DFT results

[DFT-r2SCAN] ZnCe in Pm-3m: colour CIELAB (L*) = 82, colour CIELAB (a*) = -3, colour CIELAB (b*) = 7, colour CIELAB (C*) = 8
[r2SCAN + spin-orbit coupling] cubic TlI: valence spin splitting = 0.00 meV, valence spin splitting coefficient α = 0.00 eV Å, conduction split off energy = 1.08 eV, conduction spin splitting = 0.00 meV, conduction spin splitting coefficient α = 0.00 eV Å